## monoclinic zirconia in No. 14, Hf-N pair (Hf_Zr–N_O), charge 0, spin 1/2, on the O site with 3 Zr at a mean 2.09 Å, about C1 symmetry, nucleus: Zr with 6 O at 2.04 to 2.27 Å and 1 N at 2.20 Å, 2.2 Å from the atom with the most spin
hybrid DFT (HSE06) results
remark: this charge is never the stable one; the isotropic part lacks core polarization
b(⁹¹Zr) (axial hf coupling, A∥ = a + 2b): 0.56 MHz